Calculations on a neutral Sc vacancy in ScAlN2 in Pmn21 (32-atom cell) with PBE yield a mean outward shift of the defect site's first shell of neighbours of 0.165 Å and a largest shift of a host atom of 0.266 Å.
With r2SCAN+rVV10, we obtain for a neutral W-on-Se antisite defect (W_Se) (next to 3 W) in TaWS2Se2 in P3m1, trigonal (periodic cell with 24 atoms) a mean outward shift of the defect site's first shell of neighbours of -0.179 Å and a largest shift of a host atom of 0.194 Å.
Calculations on a neutral N-site vacancy (V_N) in w-BN (periodic cell with 48 atoms) with PBE yield a mean outward shift of the defect site's first shell of neighbours of 0.026 Å and a largest shift of a host atom of 0.110 Å.
With PBE, we obtain for a neutral Ni-on-Si antisite in VNiSi in F-43m (24-atom cell) a mean outward shift of the defect site's first shell of neighbours of 0.098 Å and a largest shift of a host atom of 0.098 Å.
Calculations on a neutral P vacancy (next to 2 Al and 2 Ga) in Ga4Al2P3Sb3 in P-4m2 (24-atom cell) with PBE yield a mean outward shift of the defect site's first shell of neighbours of -0.061 Å and a largest shift of a host atom of 1.131 Å.
With PBE, we obtain for a neutral Ag-site vacancy (V_Ag) in LiAgCl2 in Pmn21, orthorhombic (biaxially strained by +0.5% in the (001) plane, cell of 32 atoms) a mean outward shift of the defect site's first shell of neighbours of 0.035 Å and a largest shift of a host atom of 0.228 Å.
Calculations on a neutral Hf-site vacancy (V_Hf) in Hf2W2C3 in R-3m, rhombohedral (periodic cell with 28 atoms) with PBE yield a mean outward shift of the defect site's first shell of neighbours of -0.056 Å and a largest shift of a host atom of 0.189 Å.
With PBEsol, we obtain for a neutral Pb-on-Cd antisite defect (Pb_Cd) in Pb3CdSe2Te2 in R-3m, rhombohedral (periodic cell with 32 atoms) a mean outward shift of the defect site's first shell of neighbours of 0.123 Å and a largest shift of a host atom of 0.125 Å.